Computed values

NaSbBr2F2 (P-1); r²SCAN; volume: 22.7 Å³ per atom